First-principles data

With GGA-PBEsol, we obtain for Sb2O5 (space group P2_1/c) (remark: doubtful: this method may have relaxed the cell to another structure than the given one) an electron effective mass of 0.20 mₑ.
With GGA-PBE, we obtain for ordered AlP0.5As0.5 (space group P3m1) (uniaxially strained by +1% along [0001]) an electron effective mass of 0.34 mₑ.